Calculated properties

compound & space group & case & method & DOS within ~0.4 eV of EF [states/eV per atom] \\
\hline
PdAg3 & P63/mmc, No. 194 & substitutional Zn on the Ag site (Zn_Ag), 1 in 18 & r2SCAN+SOC & 0.246 \\